Simulation summary

compound & space group & theory & result \\
\hline
Fe2F5·2H2O & C2/c & r2SCAN+U & mean phonon frequency ⟨ω⟩ for Fe atoms 244 cm-1; mean phonon frequency ⟨ω⟩ for O atoms 389 cm-1; mean phonon frequency ⟨ω⟩ for H atoms 1677 cm-1; mean phonon frequency ⟨ω⟩ for F atoms 278 cm-1 \\
C$_{12}$H$_{16}$AgBF$_4$N$_4$O$_2$ & P$\bar{4}$ & r2SCAN+rVV10 & mean phonon frequency ⟨ω⟩ for F atoms 333 cm-1 \\
Hg$_3$Te$_2$S & Cmc2$_1$ & r2SCAN+rVV10 & mean phonon frequency ⟨ω⟩ for Hg atoms 56 cm-1; mean phonon frequency ⟨ω⟩ for Te atoms 109 cm-1; mean phonon frequency ⟨ω⟩ for S atoms 232 cm-1 \\
TiFeAs & P$\bar{6}$2m & r2SCAN & mean phonon frequency ⟨ω⟩ for Ti atoms 222 cm-1; mean phonon frequency ⟨ω⟩ for Fe atoms 201 cm-1; mean phonon frequency ⟨ω⟩ for As atoms 209 cm-1 \\